{"compound": "V4CrAl", "space_group": "C2/m, #12", "method": "DFT-r2SCAN", "K0 [GPa]": 119}
{"compound": "HfNb3", "space_group": "Cmcm, #63", "method": "DFT-r2SCAN", "real relative permittivity (n² − k²) at 633 nm": -8.6, "ε2 at 633 nm": 14}
{"compound": "Sr2Ga3Ge", "space_group": "Fmmm, #69", "method": "DFT-r2SCAN", "atomic volume [A^3/atom]": 25}
{"compound": "TbDyCu2O2Se2", "space_group": "P4mm, #99", "method": "r2SCAN shifted to the HSE06 gap", "remark": "4f levels left out", "computed blueshift of the absorption onset from the bandgap [eV]": 0.05, "direct absorption onset at α = 10 μm⁻¹ [eV]": 3.53, "coefficient of direct absorption for 589 nm light [per μm]": 0.00, "ideal solar cell efficiency for a 0.5 μm thick absorber with direct absorption only [%]": 12.5}
{"compound": "Cs5Rb3Br8", "space_group": "R-3m", "method": "r2SCAN+rVV10", "formation energy from the elements [eV/atom]": -2.0}
{"compound": "BaPuCl4", "space_group": "C2/c, #15", "method": "r2SCAN+rVV10 shifted to the HSE06 gap", "refractive index n (λ → ∞)": 1.99, "optical permittivity ε_opt": 3.97, "589 nm refractive index": 2.17, "Δn(λ → ∞)": 0.338, "birefringence value (Δn) at λ = 589 nm": 0.666, "direct absorption onset at α = 1 μm⁻¹ [eV]": 1.69}
{"compound": "HfPd14Cu", "space_group": "P4/mmm, #123", "method": "DFT-r2SCAN", "distance between the nearest palladium and copper atoms [Å]": 2.74, "Pd–Pd nearest-neighbor distance [Å]": 2.74, "distance between the nearest hafnium and palladium atoms [Å]": 2.75}
{"compound": "Cs2NaVO4", "space_group": "P21/m, #11", "method": "DFT-r2SCAN", "G-modulus [GPa]": 16.5, "modulus of elasticity [GPa]": 42.9, "Poisson ratio (ν)": 0.30, "ρ_calc [g/cm³]": 4.32, "bulk modulus (K) [GPa]": 35.7, "universal anisotropy index A^U": 1.1}
{"compound": "C4H4ON2S", "space_group": "P-1, #2", "method": "r2SCAN+rVV10", "mean Bader charge on carbon atoms [e]": 0.66, "mean Bader charge on hydrogen atoms [e]": 0.33, "mean Bader charge on oxygen atoms [e]": -1.24, "mean Bader charge on nitrogen atoms [e]": -1.34, "mean Bader charge on sulfur atoms [e]": -0.04}
{"compound": "CsTlAgCl3", "space_group": "P21/m, #11", "method": "r2SCAN+rVV10", "valence-band separation Ev1 − Ev2 [eV]": 0.07}
{"compound": "Y2RhPt", "space_group": "Pmc21, #26", "method": "DFT-r2SCAN", "real relative permittivity (n² − k²) at 633 nm": -0.29, "ε2 at 633 nm": 19}
{"compound": "WMoSe2S2", "space_group": "P-6m2, #187", "method": "r2SCAN+rVV10", "tungsten 5d occupation number per atom": 4.9, "VBM-referenced center of mass of the occupied W 5d partial DOS [eV]": -3.98, "molybdenum 4d occupation number per atom": 5.3, "VBM-referenced center of mass of the occupied Mo 4d partial DOS [eV]": -2.94, "selenium 4p occupation number per atom": 4.2, "VBM-referenced center of mass of the occupied Se 4p partial DOS [eV]": -3.46}